First-principles data

Q: What does PBEsol give for FeCo₅Au₂N₂ [No. 139]?
A: The ΔH_mix relative to Co₃AuN (Pm3̄m) and Fe₃AuN (Pm3̄m) is -9.164 meV/atom.

Q: What does HSE06 give for a neutral V_{S} center (site 1 of 2) in ordered CdS₀.₂₅Se₀.₇₅ [No. 156] (calculated in a cell of 48 atoms)?
A: The calculated maximum gap around the Fermi energy is 1.547 eV and the calculated E_LUMO − E_HOMO is 1.547 eV.

Task: estimate the HSE12s result for the (010) surface of Pd2Au3Sn2 [C2/m] (8.7 Å film) (remark: doubtful).
Answer: electronic density of states near the Fermi level (within about 0.2 eV) 0.269 states/eV per atom

Q: What does HSE12s give for the (001) Ti₂V₂C₃ surface [No. 12] (film thickness 14.8 Å) (remark: doubtful: it includes the strain energy of another functional's geometry)?
A: The E_surf is 2.20 J/m2.

Q: What does PBEsol give for CuPt4Pd3 [Fmmm]?
A: The electronic density of states near the Fermi level (within about 0.4 eV) is 1.232 states/eV per atom.

Task: estimate the r2SCAN result for the (101̄1) Pt₃Zn₂ surface [No. 166] (film thickness 9.7 Å).
Answer: E_surf 1.75 J/m2

Task: estimate the PBEsol+D3 result for the (110) surface of Ag2CdSiS2Se2 [Fmm2] (14.1 Å film).
Answer: ionization potential 5.77 eV

Task: estimate the HISS result for a Pd_{Pt} center (site 3 of 4) in Fe₂CoPt₃ [No. 123] (Pd doping level: 16.7%) (remark: doubtful: the cell isn't fully relaxed).
Answer: electronic density of states near the Fermi level (within about 0.4 eV) 0.322 states/eV per atom, spin polarisation near the Fermi level -43.51 %, net spin magnetisation per cell 19.9 μ_B and largest single-site spin moment (m_max) 3.573 μ_B